Computed values

Within r2SCAN+rVV10, GaKTe2 (I4/mcm, no. 140) (remark: without LO-TO splitting) is found to have a highest phonon wavenumber at q = 0 (without LO–TO splitting) of 229 1/cm.

SnAlPO6 (P312, no. 149) was studied in r2SCAN (remark: without LO-TO splitting), where its highest phonon wavenumber at q = 0 (without LO–TO splitting) equals 811 1/cm.

GaCaB3O7 (Cmme, no. 67) was studied in r2SCAN (remark: without LO-TO splitting), where its highest phonon wavenumber at q = 0 (without LO–TO splitting) equals 1210 1/cm.

AlInP2 (Pna21, no. 33) was studied in HSEsol (remark: without LO-TO splitting), where its highest phonon wavenumber at q = 0 (without LO–TO splitting) equals 445 1/cm.

LuB3O6 (Cc) was studied in r2SCAN (remark: without LO-TO splitting), where its highest phonon wavenumber at q = 0 (without LO–TO splitting) equals 1495 1/cm.

Within r2SCAN, AuAgNa2Se2 (C2/m, no. 12) (remark: without LO-TO splitting) is found to have a highest phonon wavenumber at q = 0 (without LO–TO splitting) of 238 1/cm.

Within r2SCAN+U, V2TiO7 (P1, no. 1) (remark: without LO-TO splitting) is found to have a highest phonon wavenumber at q = 0 (without LO–TO splitting) of 1063 1/cm.

SrBrF3 (P-6m2, no. 187) was studied in PBE0 (remark: without LO-TO splitting), where its highest phonon wavenumber at q = 0 (without LO–TO splitting) equals 489 1/cm.